Computed values

Crystal; Method; Energy relative to the initial configuration [eV]
Si: silicon with 1 Ga, 1 N and 2 H added, and 1 Si removed, structure 5301a1; PBEsol; 0.35